{"compound": "Ga1 Sb1", "space_group": "F-43m", "system": "manganese on a gallium site at an antiphase domain boundary lying on (110), defect charge of -1", "method": "r2SCAN", "remark": "not checked against measurements", "E_seg at the site nearest the fault plane, negative for binding [eV]": 0.382, "ΔE_seg (most favorable site near the fault, negative = segregation favored) [eV]": -0.027}